Simulation summary

Crystal; System; Method; Remark; Desorption energy of the gaseous product [eV]
α-cristobalite SiO₂(101) with 4.9 NH₂ per 100 Å²; etch step (*O)3Si(NH2) + HF(g) + HF(g) → (*O)2SiF(NH2) + *OH + HF(g) (HF breaking the Si-O back bond, with a second HF as the proton's relay), 1.63 nm² cell; RPBE//r²SCAN+rVV10; "not checked against measurements; a better way to the gas may need less; the surface is metastable, as it has a lower form"; 0.31